Computed values

Calculations on a hafnium substitutional on molybdenum (next to 6 Mo, 4 Nb and 4 Ti) in Ti2NbMo3 (C2) (site fraction 1/12) with r2SCAN+rVV10 yield a substitutional energy of 0.69 eV.
With GAM, we obtain for an indium substitutional on magnesium in MgCd3Po4 (I-42m) (site fraction 1/4) (remark: doubtful) a substitutional energy of 0.15 eV.
With PET-OMAD-S (machine-learned potential), we obtain for a lithium substitutional on gallium in Hf2Cu2Ga (P4/mbm) (site fraction 1/6) a substitutional energy of 1.42 eV.
With DFT (PBEsol), we obtain for Te substituting for Sb (site 2 of 2) in Zn3Sb2 (P-1) (1 in 12) a substitutional energy of 0.02 eV.
Calculations on a phosphorus substitutional on sulfur in Ti3S (Cmcm) (site fraction 1/6) with DFT (PBEsol) yield a substitutional energy of 0.16 eV.
Calculations on Au substituting for Zn (site 2 of 3) in Ca2Pt3PdZn4 (P-4m2) (1 in 16) with r2SCAN+D3(BJ) yield a substitutional energy of 0.61 eV.
With r2SCAN+D3(BJ), we obtain for Si substituting for N (6-fold site) in ZnHfN2 (P3m1) (1 in 18) (remark: doubtful: it includes the strain energy of another functional's geometry) a substitutional energy of 4.72 eV.
Calculations on a zinc substitutional on aluminum (site 2 of 3) in TiCu6Al6 (C2/m) (site fraction 1/12) with DFT (r2SCAN) yield a substitutional energy of 0.40 eV.